Relaxed structures from a DFT study of a free-standing (100) film of 8 cation layers cut from rock salt (Fm-3m) AlN; 2×2 cell, with 3 H2O taken up on each face per 32 Å² cell

They can include metastable forms, forms that only their symmetry keeps from distorting, and reference structures, such as a clean host or a free molecule. Many lattices were held, and may come from another functional. Learned potentials proposed many of the starting structures, and made any amorphous part.

A film (32 Al, 12 H, 32 N and 6 O atoms), relaxed in r2SCAN+rVV10:
82
Lattice="5.6991 0 0 0 5.6991 0 0 0 33.2" pbc="T T F"
H 1.713 5.048 6.981
H 4.857 1.878 7.053
H 0.606 3.904 7.112
H 3.251 1.767 7.151
H 4.165 0.34 7.26
H 3.269 4.016 7.374
N 4.112 1.353 7.502
N 1.522 4.173 7.465
O 4.181 4.278 7.636
Al 1.385 4.285 9.337
Al 4.458 4.265 9.378
Al 4.341 1.433 9.474
N 0.02 0.033 9.585
O 2.779 0.079 9.625
N 0.039 2.821 9.583
O 2.816 2.768 9.646
Al 1.352 1.426 9.701
N 4.256 1.424 11.548
N 1.448 4.276 11.548
N 4.258 4.276 11.499
N 1.437 1.425 11.606
Al 2.858 2.865 11.583
Al 5.698 2.871 11.555
Al 2.854 5.685 11.58
Al 5.691 5.681 11.554
Al 1.424 1.426 13.577
Al 4.275 1.425 13.567
N 2.856 2.855 13.586
N 5.694 2.857 13.57
Al 1.427 4.276 13.571
Al 4.275 4.275 13.588
N 2.856 5.695 13.586
N 5.694 5.694 13.571
Al 0 0 15.593
Al 2.852 0.001 15.592
N 1.423 1.426 15.588
N 4.278 1.426 15.591
Al -0.001 2.851 15.592
Al 2.852 2.851 15.593
N 1.423 4.275 15.593
N 4.277 4.275 15.597
N 0 0.002 17.61
N 2.851 0.002 17.602
Al 1.426 1.426 17.609
Al 4.275 1.425 17.608
N 0 2.85 17.614
N 2.852 2.85 17.608
Al 1.426 4.275 17.608
Al 4.274 4.276 17.609
Al 0.003 0.001 19.631
Al 2.851 0.001 19.614
N 1.432 1.421 19.616
N 4.269 1.42 19.632
Al 2.85 2.851 19.635
Al 5.698 2.851 19.624
N 1.432 4.28 19.616
N 4.269 4.282 19.63
Al 1.433 1.411 21.619
Al 4.273 1.405 21.647
N 0.012 2.851 21.596
Al 1.429 4.291 21.621
Al 4.267 4.295 21.649
N 0.023 0 21.654
N 2.833 0.001 21.703
N 2.831 2.852 21.654
Al 5.626 2.85 23.5
O 1.391 1.508 23.557
N 4.313 1.456 23.619
O 1.355 4.197 23.577
N 4.294 4.243 23.617
Al 2.916 2.843 23.73
Al 3.033 0.011 23.825
Al 5.659 5.691 23.864
O 2.757 5.697 25.567
N 0.098 0.101 25.736
N 2.688 2.924 25.701
H 1.844 0.26 25.828
H 2.74 3.937 25.943
H 4.881 0.371 26.09
H 1.826 2.51 26.052
H 3.432 2.399 26.152
H 0.287 4.924 26.219

A film (32 Al, 12 H, 32 N and 6 O atoms), relaxed in r2SCAN+rVV10:
82
Lattice="5.6991 0 0 0 5.6991 0 0 0 33.1" pbc="T T F"
H 4.582 0.61 7.035
H 1.39 3.422 7.004
H 4.691 2.219 7.054
H 2.514 4.58 7.051
H 3.147 1.5 7.216
H 1.317 0.467 7.277
N 4.168 1.442 7.446
N 1.604 4.325 7.421
O 1.492 1.388 7.57
Al 1.27 1.485 9.329
Al 1.331 4.328 9.267
Al 4.324 1.434 9.425
N 5.668 0.003 9.543
N 5.668 2.903 9.519
O 2.918 2.837 9.591
O 2.934 5.62 9.58
Al 4.344 4.287 9.652
Al 0.03 0.016 11.504
Al 2.841 0.004 11.531
N 1.447 1.43 11.452
N 4.265 1.426 11.5
Al 2.84 2.841 11.532
Al 0.029 2.856 11.503
N 1.452 4.279 11.497
N 4.266 4.272 11.552
N 0.013 0.008 13.52
N 2.852 0.009 13.534
Al 1.432 1.428 13.537
Al 4.282 1.427 13.516
N 0.014 2.847 13.52
N 2.852 2.847 13.536
Al 1.434 4.278 13.52
Al 4.283 4.277 13.527
Al 0.008 0.003 15.543
Al 2.857 0.004 15.542
N 1.431 1.427 15.548
N 4.284 1.427 15.541
Al 0.008 2.851 15.542
Al 2.857 2.851 15.543
N 1.432 4.278 15.542
N 4.283 4.278 15.537
N 0.006 0.002 17.559
N 2.86 0.002 17.562
Al 1.432 1.428 17.558
Al 4.283 1.428 17.557
N 0.006 2.853 17.554
N 2.86 2.853 17.558
Al 1.432 4.276 17.557
Al 4.283 4.276 17.558
Al 0.009 0.002 19.58
Al 2.859 0.003 19.572
N 1.428 1.433 19.563
N 4.288 1.432 19.58
Al 0.007 2.851 19.563
Al 2.858 2.852 19.584
N 1.428 4.271 19.566
N 4.288 4.272 19.58
N 2.842 0.008 21.548
N 0.028 0.001 21.602
Al 1.416 1.438 21.568
Al 4.303 1.423 21.597
N 0.023 2.849 21.648
N 2.84 2.853 21.601
Al 1.416 4.275 21.568
Al 4.305 4.263 21.596
Al 2.92 5.692 23.448
O 1.493 1.443 23.509
O 1.51 4.359 23.52
N 4.243 1.376 23.581
N 4.243 4.277 23.557
Al 2.9 2.846 23.674
Al 5.545 2.794 23.77
Al 5.605 5.651 23.833
O 0.068 2.891 25.53
N 2.744 2.839 25.654
N 0.178 5.654 25.679
H 5.591 3.813 25.823
H 1.724 2.78 25.884
H 3.27 2.064 26.046
H 5.665 0.858 26.096
H 3.157 3.673 26.063
H 1.089 5.398 26.05

A film (32 Al, 12 H, 32 N and 6 O atoms), relaxed in r2SCAN+rVV10:
82
Lattice="5.6991 0 0 0 5.6991 0 0 0 33.2" pbc="T T F"
H 0.569 1.468 7.021
H 1.728 0.344 7.065
H 5.065 3.864 7.07
H 3.456 3.974 7.052
H 4.346 5.409 7.232
H 3.313 1.54 7.293
N 1.471 1.254 7.437
N 4.288 4.388 7.462
O 4.234 1.364 7.586
Al 1.475 1.526 9.284
Al 4.332 1.586 9.346
Al 4.281 4.231 9.442
N 0.051 2.888 9.535
N 2.85 2.888 9.56
O 2.767 5.621 9.596
O 5.683 5.638 9.608
Al 1.435 4.211 9.668
Al 2.851 0.016 11.547
Al 5.688 0.017 11.549
N 1.427 1.404 11.515
N 4.277 1.409 11.469
Al 0.004 2.828 11.52
Al 2.864 2.826 11.521
N 4.273 4.29 11.517
N 1.42 4.289 11.568
Al 1.426 1.423 13.538
N 2.855 2.843 13.538
N 5.695 2.843 13.537
Al 1.424 4.272 13.544
Al 4.275 4.273 13.533
N 2.856 0.004 13.551
N 5.694 0.004 13.553
Al 4.276 1.424 13.554
N 1.425 1.426 15.559
N 4.275 1.426 15.563
Al 2.851 2.848 15.56
Al 5.698 2.848 15.559
N 1.425 4.271 15.555
N 4.275 4.271 15.557
Al 2.851 5.698 15.558
Al 5.698 5.698 15.56
Al 1.426 1.424 17.572
Al 4.274 1.423 17.573
N 2.851 2.849 17.575
N 5.698 2.849 17.579
Al 1.426 4.273 17.573
Al 4.274 4.273 17.572
N 2.851 5.697 17.567
N 5.698 5.697 17.573
N 1.431 1.419 19.579
N 4.269 1.417 19.593
Al 2.85 2.848 19.598
Al 5.698 2.848 19.588
N 1.431 4.278 19.579
N 4.269 4.28 19.595
Al 0.002 5.698 19.594
Al 2.85 5.698 19.577
Al 1.429 1.408 21.584
Al 4.266 1.404 21.611
N 0.012 2.848 21.559
N 2.83 2.847 21.616
Al 1.432 4.288 21.582
Al 4.272 4.294 21.61
N 0.023 5.699 21.616
N 2.833 5.698 21.666
O 1.353 1.502 23.539
Al 5.625 2.849 23.463
O 1.389 4.191 23.518
N 4.293 1.456 23.579
N 4.312 4.243 23.581
Al 2.915 2.856 23.69
Al 5.659 0.008 23.825
Al 3.032 5.688 23.786
O 2.755 0.002 25.528
N 2.686 2.775 25.661
N 0.097 5.597 25.697
H 1.842 5.439 25.788
H 2.737 1.762 25.903
H 1.824 3.189 26.012
H 4.879 5.327 26.05
H 3.43 3.3 26.112
H 0.285 0.775 26.179

A film (32 Al, 12 H, 32 N and 6 O atoms), relaxed in r2SCAN+rVV10:
82
Lattice="5.6991 0 0 0 5.6991 0 0 0 37.7" pbc="T T F"
H 3.643 3.176 7.023
H 0.545 2.662 7.055
H 2.014 4.693 7.063
H 0.39 4.707 7.23
H 1.215 0.431 7.25
O 1.401 2.352 7.379
O 4.376 3.634 7.447
N 1.25 5.148 7.556
H 2.93 0.732 8.303
Al 1.588 2.41 9.134
Al 4.403 3.721 9.205
N 2.737 0.915 9.289
O 5.346 5.198 9.623
Al 1.521 5.224 9.758
N 5.56 2.413 9.914
N 2.653 3.717 9.896
Al 4.421 0.93 10.09
Al 5.472 2.514 11.837
Al 2.58 3.823 11.797
N 1.496 5.381 11.764
N 4.323 1.011 11.935
N 4.352 3.832 12.492
Al 5.458 5.371 12.544
Al 2.565 0.957 12.625
N 1.494 2.532 12.602
Al 4.448 3.804 14.384
N 5.51 5.377 14.427
N 2.637 0.943 14.546
Al 1.606 2.505 14.516
N 2.753 3.849 15.166
Al 1.497 5.288 15.197
Al 4.409 0.934 15.298
N 5.52 2.523 15.274
Al 3.049 4.398 17.008
N 4.099 0.343 17.085
Al 0.135 3.153 17.059
N 1.177 4.796 17.055
Al 0.14 0.303 17.99
Al 3.046 1.546 18.037
N 1.176 1.948 17.994
N 4.094 3.192 17.961
Al 4.408 3.78 19.744
N 5.526 5.364 19.773
N 2.747 0.992 19.88
Al 1.5 2.437 19.859
N 2.649 3.791 20.518
Al 1.606 5.347 20.549
Al 4.446 0.942 20.65
N 5.5 2.522 20.61
Al 2.589 3.805 22.442
N 4.349 0.953 22.534
Al 5.438 2.509 22.486
N 1.495 5.362 22.472
Al 2.594 0.961 23.248
N 1.485 2.506 23.207
N 4.336 3.811 23.2
Al 5.455 5.346 23.236
Al 1.556 2.509 25.113
Al 4.44 3.803 25.101
N 5.529 5.362 25.131
N 2.679 0.981 25.159
N 2.678 3.846 25.76
Al 4.436 0.97 25.893
N 5.526 2.517 25.92
Al 1.561 5.368 25.852
Al 2.586 3.777 27.604
N 4.357 0.87 27.794
N 1.464 5.271 27.778
Al 5.495 2.371 27.931
O 1.666 2.35 28.086
N 4.281 3.766 28.388
Al 2.613 0.874 28.498
Al 5.43 5.261 28.548
H 4.091 3.586 29.375
N 0.05 2.296 30.14
O 2.642 0.786 30.255
O 5.612 5.198 30.304
H 0.089 3.278 30.443
H 0.906 1.852 30.47
H 4.98 1.846 30.629
H 0.767 5.507 30.632
H 3.371 0.319 30.677
